DFT results

With r2SCAN with a full core hole, we obtain for an O atom (neighbours Zn at 1.92 Å (which has 4 O), In at 2.08 Å (5 O), In at 2.08 Å (5 O); 3.91 Å from the defect) at an O vacancy (charge 0; the missing O was bonded to 2 In and 2 Zn; nearest metals In at 1.4 Å, Zn at 1.8 Å, In at 2.4 Å, Zn at 2.8 Å and In at 3.8 Å) in amorphous InGaZnO4 (remark: such values missed their lab check; a learned potential made the glass) a defect-induced shift of the same atom's O K-edge onset of -0.67 eV and a shift in the center of gravity of the O K-edge absorption relative to the same atom without the defect of -0.28 eV.